DFT results

Q: What does r²SCAN give for Sn<sub>2</sub>CdPbTe<sub>4</sub> in #47?
A: The formation energy from the elements is -0.4 eV/atom.